| Compound | Symmetry | Case | Theory | Remark | Result |
|---|---|---|---|---|---|
| PoSbBr | P3m1 | Bi incorporated on the Po sublattice (Bi_{Po}), substituted fraction x = 1/9 | r²SCAN+D3(BJ) | - | unit cell dimension a 4.239 Å; lattice parameter c 6.537 Å; ⟨dNN⟩ (dopant site, 3-fold coordination) 3.001 Å; volumetric strain based on volume per atom -1.591 % |
| ZrWN2 | P-6m2 | Ti substituting for Zr, 1 in 8 | r²SCAN+rVV10 | - | near-Fermi-level density of states (DOS, window half-width ≈ 0.4 eV) 0.374 states/eV per atom |
| Ca3Pd2Ag | P4/mmm | - | r²SCAN+SOC | - | calculated band gap 0.0 eV |
| palladium nickel boride PdNi₂B | Cmcm | Ga incorporated on the B sublattice (Ga_{B}), substituted fraction x = 1/6 | BEEF-vdW | - | substitution energy 0.5 eV |
| Cd3Se2Te | Fdd2 | (010) surface, 19.8 Å film | HSE | - | calculated band gap 1.8 eV |
| La₄PoTe₃ | Pm-3m | - | GGA-PBEsol | - | near-Fermi-level density of states (DOS, window half-width ≈ 0.4 eV) 0.677 states/eV per atom; maximum zone-centre vibrational frequency of the computational cell 150.4 1/cm; energy of mixing ΔE_mix (reference states: LaPo and LaTe, both in space group Fm-3m) 6.102 meV/atom |
| La₂AgP₂O(110) surface | C2/m | slab thickness = 4.0 Å | MACE-MPA-0 (machine-learned potential) | - | surface energy γ 0.8 J/m^2 |
| intermetallic CoNi₂(001) surface | I4₁/amd | slab thickness = 15.5 Å | BEEF-vdW | - | work function φ 4.9 eV |
| hafnium indium selenide HfInSe₂ | R3m | (11-20) slab, slab thickness = 5.4 Å | SevenNet-l3i5 (machine-learned potential) | - | surface energy γ 0.4 J/m^2 |
| MgCdSe2 | Cm | Li substituting for Cd (site 2 of 2), 1 in 8 | HSE | - | calculated largest spacing between adjacent energy levels near the Fermi level 2.521 eV; calculated HOMO-LUMO energy gap ΔEHL 0.000 eV |
| δ-AuSn | P63/mmc | Ta substituting for Sn, 1 in 16 | DFT-LDA | doubtful: it includes the strain energy of another functional's geometry | substitution energy 2.7 eV |
| Mg2Zn5STe6 | R3m | neutral Mg vacancy (next to 1 S and 3 Te), 42-atom cell, from the pure elements | PET-OMAD-S (machine-learned potential) | - | ΔEf 3.2 eV |
| InGa₃P₃As | R3m | Sb incorporated on the As sublattice (Sb_{As}), substituted fraction x = 1/4 | r²SCAN | - | calculated largest spacing between adjacent energy levels near the Fermi level 0.292 eV; calculated HOMO-LUMO energy gap ΔEHL 0.292 eV |
| MgInGaO4 | Imma | Si substituting for In, 1 in 4 | SevenNet-l3i5 (machine-learned potential) | - | substitution energy -1.6 eV |
| intermetallic TiPt₉Cu₂ | P4/mmm | neutral vacant Pt site (Va_{Pt}) (site 4 of 4), 48 atoms per supercell | r²SCAN | - | average nearest-neighbor outward relaxation at the defect site -0.062 Å; maximum host-atom displacement 0.071 Å |
| Co2Ag | P-3m1 | (10-11) surface, 4.5 Å film | r²SCAN | - | near-Fermi-level density of states (DOS, window half-width ≈ 0.2 eV) 0.663 states/eV per atom; spin polarization near the Fermi level -60.58 %; largest local magnetic moment (spin contribution) 2.071 μB |